{"formula": "TiV2N", "sg": "P4/nmm", "xc": "r²SCAN", "formation energy [eV atom⁻¹]": -1.01}
{"formula": "Sr3Si2B6O16", "sg": "P-1", "xc": "r²SCAN", "stiffness coefficient c11 [GPa]": 214, "stiffness coefficient c12 [GPa]": 50.5, "stiffness coefficient c13 [GPa]": 56.5, "stiffness coefficient c22 [GPa]": 138, "stiffness coefficient c23 [GPa]": 51.4, "stiffness coefficient c33 [GPa]": 207}
{"formula": "Rh9Cr2V", "sg": "P4/mmm, No. 123", "xc": "r²SCAN", "computed energy band gap [eV]": 0.00}
{"formula": "TiTaCu2Si4", "sg": "P4mm", "xc": "r²SCAN", "ratio of absorption cross-section to particle volume for a small sphere suspended in water at wavelengths of 400 to 700 nm [μm²/μm³]": 10, "ratio of absorption cross-section to particle volume for a small sphere suspended in water at wavelengths of 700 to 1350 nm [μm²/μm³]": 3.3}